formula	symmetry	method	computed smallest valence-to-conduction band gap at the same k-point [eV]
CdHe2SnF6	Fm-3m	GGA-PBEsol	3.793